- gas-phase dissociative ionization e⁻ + GaMe2(SiMe3) → GaMe(SiMe3)⁺ + CH3 + 2 e⁻: r2SCAN-D4//ωB97X-D3(BJ) (remark: not checked against measurements) thermodynamic threshold energy at 0 K 8.41 eV